| formula | symmetry | system | lab value | theory | result |
|---|---|---|---|---|---|
| FrK2Au3Bi2 | R-3m | - | - | r2SCAN+rVV10 | conduction-band effective mass parallel to the ab plane 0.16 m_0; m_e* along c 0.50 m_0 |
| I₆Li₂MnPb | No. 146 | - | - | HSE06 | calculated bandgap energy 3.50 eV |
| CoHfSc | No. 12 | - | - | r²SCAN | average Sc Bader charge 1.36 e; average Hf Bader charge 0.52 e; average Co Bader charge -1.88 e |
| Y2ScPd2 | P4/mbm | - | - | r²SCAN | E_form -0.73 eV atom⁻¹ |
| In₅Sn | No. 12 | - | - | r²SCAN | stiffness matrix element C11 63.7 GPa; stiffness matrix element C12 49.4 GPa; stiffness matrix element C13 21.8 GPa; stiffness matrix element C22 61.5 GPa; stiffness matrix element C23 11.2 GPa; stiffness matrix element C33 93.1 GPa |
| Cl₆PtRb₂ | No. 225 | - | density = 3.94 g/cm³ (290.65 K), formation enthalpy = -1245.6 kJ/mol (298 K) | r2SCAN+rVV10 | ΔE_hull 0.0 meV atom⁻¹; cohesive energy 3.29 eV atom⁻¹; density 4.05 g cm⁻³; DFT+SOC formation energy -1.562 eV atom⁻¹ |
| Cl₆Fe₂Na | No. 5 | - | - | r2SCAN+U+rVV10 | ΔE_hull 71 meV atom⁻¹; density 2.47 g cm⁻³ |
| CdZnIn4O8 | R3m | - | - | r²SCAN | energy spacing of the two uppermost valence bands 0.00 eV |
| GeLiTe₂ | No. 2 | - | GeLiTe2 (triclinic): density = 4.9 g/cm³ (X-ray density) | r2SCAN+rVV10 | ΔE_hull 0.0 meV atom⁻¹; cohesive energy 3.16 eV atom⁻¹; density 4.91 g cm⁻³; DFT+SOC formation energy -0.479 eV atom⁻¹ |
| AgBiMgCl6 | P-31c | - | - | r2SCAN+rVV10 | ΔE_hull 15 meV atom⁻¹; cohesive energy 3.14 eV atom⁻¹; density 4.09 g cm⁻³; DFT+SOC formation energy -1.375 eV atom⁻¹ |
| Al₂BaS₄ | No. 97 | - | - | r2SCAN+rVV10 | E_form -1.72 eV atom⁻¹ |
| BaNbS4 | C2/c | - | - | r2SCAN+rVV10 | atomic volume 25.2 A^3/atom |
| Al₃CrTa₂ | No. 166 | - | - | r²SCAN | average Ta Bader charge 0.29 e; average Cr Bader charge -2.73 e; average Al Bader charge 0.72 e |
| Fe5Ga2Si | I4/mmm | - | - | r²SCAN | largest sphere-integrated spin magnetic moment 2.62 Bohr magnetons |
| I₂NpO₈ | No. 14 | Np-237 Mossbauer data | - | r2SCAN+rVV10 | Np IS vs. NpAl₂ -46 mm/s |
| ordered Na₁.₅Li₀.₅Te | No. 115 | - | - | r2SCAN+rVV10 shifted to the HSE06 gap | zero-frequency electronic refractive index 2.06; high-frequency dielectric constant ε_∞ 4.26; real part of the complex refractive index at 589 nm 2.19; birefringence in the long-wavelength limit 0.000; birefringence (λ = 589 nm) 0.000; constringence 11 |